Calculations on Sn substituting for S in 2H-WS2 (P63/mmc) with DD-RSH-CAM yield a nearest-neighbor Sn-W distance (charge state -2) of 2.78 Å and an off-center distance of the Sn dopant, charge state -2 of 0.48 Å.